{"formula": "Tl4TiO4", "sg": "I-4", "xc": "r2SCAN", "formation energy from the elements [eV atom⁻¹]": -1.57}
{"formula": "Tm2Ru2Sn", "sg": "Fdd2", "xc": "r2SCAN", "formation energy from the elements [eV atom⁻¹]": -0.44}
{"formula": "BiAlWO6", "sg": "P21/c", "xc": "r2SCAN", "formation energy from the elements [eV atom⁻¹]": -2.30}
{"formula": "Ac2FeGaO6", "sg": "R32", "xc": "r2SCAN", "formation energy from the elements [eV atom⁻¹]": -2.87}
{"formula": "Ba2HfSiO6", "sg": "Fm-3m", "xc": "r2SCAN", "formation energy from the elements [eV atom⁻¹]": -3.29}
{"formula": "K3ScV2O8", "sg": "P-3m1", "xc": "r2SCAN", "formation energy from the elements [eV atom⁻¹]": -2.79}
{"formula": "HfZr2Pd3", "sg": "P4mm", "xc": "r2SCAN", "formation energy from the elements [eV atom⁻¹]": -0.64}
{"formula": "Ni4Ga4Sn", "sg": "P4/nmm", "xc": "r2SCAN", "formation energy from the elements [eV atom⁻¹]": -0.30}